Simulation summary

compound & symmetry & case & method & result \\
\hline
C & Fd$\bar{3}$m & (B$_{\mathrm{C}}$–Mg$_{\mathrm{C}}$) defect complex, charge 0, spin 1/2, about Cs symmetry, nucleus: C with 4 C at 1.48 to 1.55 Å, 1.48 Å from the atom with the most spin & HSE & isotropic ¹³C hyperfine coupling constant -17.3 MHz; dipolar ¹³C hyperfine coupling constant T (A∥ = a$_{iso}$ + 2T) 1.43 MHz; spin-up minus spin-down electron count in the atom's Voronoi cell -0.001 electrons; site-projected net spin of s character (PAW sphere) -0.003 electrons; p-orbital spin population in the atom's PAW sphere -0.007 electrons \\
3C-SiC & F$\bar{4}$3m & vanadium on the Si site, 3C polytype, charge -1, spin 1, about Td symmetry, nucleus: C with 4 Si at 1.88 to 1.90 Å, 3.61 Å from the atom with the most spin, mean of 12 alike & DD-PBE0 on HSE06 geometries & isotropic ¹³C hyperfine coupling constant -0.06 MHz; dipolar ¹³C hyperfine coupling constant T (A∥ = a$_{iso}$ + 2T) 0.42 MHz; spin-up minus spin-down electron count in the atom's Voronoi cell 0.001 electrons \\